Within HSE06+D3, Bi3Al3W2Se13 (P312) (spin polarization neglected) is found to have a theoretical band gap of 1.12 eV.
Within r2SCANh, Cu12Cd6Sb2Si5Te11S12 (P1) is found to have a theoretical band gap of 0.32 eV.
ScTi3Sn7SbO16 (P21) was studied in r²SCAN, where its theoretical band gap equals 1.60 eV.
Within PBE0, double perovskite Sr2ScTaO6 (P21/c) is found to have a theoretical band gap of 5.90 eV.
CuIn4SbF20 (P-1) was studied in HSE06+D3, where its theoretical band gap equals 2.75 eV.
Within HSE, Bi(TeO3)I (P21/c) is found to have a theoretical band gap of 3.43 eV.
Within r2SCANh, Cu16Zn8RuSi7Te16S16 (P2) is found to have a theoretical band gap of 0.97 eV.
Within r2SCANh, CuTiRuO6 (Cmmm) is found to have a theoretical band gap of 0.00 eV.
wollastonite (CaSiO3) (P-1) was studied in HSE, where its theoretical band gap equals 6.66 eV.
Within HSE, AuO2 (P42/mnm) is found to have a theoretical band gap of 0.00 eV.
Within HSE, K7La5H2O10 (P-3m1) is found to have a theoretical band gap of 4.72 eV.
Ca4Ru6O19 (I23) was studied in HSE, where its theoretical band gap equals 1.82 eV.